DFT results

When an O vacancy (charge 0; 3.5 Å into the monoclinic HfO2 from the interface; nearest its centre are Hf at 2.0 Å, Hf at 2.0 Å and Hf at 2.1 Å) in a stack of monoclinic HfO2(001) on amorphous SiO2 is calculated with PBEsol on HSE06 geometries (remark: atoms' shifts narrowly missed their lab check; one small model of the interface), the defect-induced chemical shift of the hafnium 4f binding energy (initial state, one atom, lower-valued of 2 environments at 2.0 Å from the defect centre) is -0.05 eV, the defect-induced Hf 4f XPS binding energy shift in the initial-state approximation for the one atom of the higher-valued of 2 types located 2.0 Å from the center of the defect is 0.04 eV, the defect-induced Hf 4f BE shift in the initial-state approximation (one atom, 2.1 Å from the defect center) is -0.25 eV, the defect-induced O 1s BE shift in the initial-state approximation (one atom, 2.5 Å from the defect center) is 0.22 eV, the defect-induced initial-state O 1s binding-energy shift for one atom 2.7 Å from the defect center (3rd highest value among 3 site types at that distance) is -0.02 eV and the initial-state O 1s core-level binding-energy shift from the defect, 2-atom mean at 2.7 Å from the defect's centre, sort ranked 2nd highest in value of 3 there is 0.08 eV.
When an O vacancy (charge +2; 2.7 Å into the amorphous Hf0.5Zr0.5O2 from the interface; nearest its centre are O at 1.5 Å, O at 1.7 Å and Zr at 1.8 Å) in a stack of amorphous Hf0.5Zr0.5O2 on amorphous SiO2 is calculated with PBEsol on HSE06 geometries (remark: atoms' shifts narrowly missed their lab check; one small model of the interface; includes a wider rearrangement of the stack; atoms move off their sites), the defect-induced Hf 4f BE shift in the initial-state approximation (one atom, 2.6 Å from the defect center) is 0.95 eV, the defect-induced O 1s BE shift in the initial-state approximation (one atom, 2.9 Å from the defect center) is 0.02 eV, the defect-induced chemical shift of the oxygen 1s binding energy (initial state, one atom, lower-valued of 2 environments at 3.1 Å from the defect centre) is -0.23 eV, the defect-induced O 1s XPS binding energy shift in the initial-state approximation for the one atom of the higher-valued of 2 types located 3.1 Å from the center of the defect is 0.45 eV, the defect-induced Hf 4f BE shift in the initial-state approximation (one atom, 3.2 Å from the defect center) is -0.04 eV and the defect-induced O 1s BE shift in the initial-state approximation (one atom, 3.2 Å from the defect center) is 0.44 eV.